Formula & Case & Theory & Energy relative to the unstrained structure [meV/atom] & Mean in-plane stress σ$_∥$ (positive = tensile) [GPa] \\
\hline
CuAu-ordered GaP$_{0.5}$As$_{0.5}$ & -3% biaxial strain parallel to (001) & DFT (PBE) & 16.12 & -3.949 \\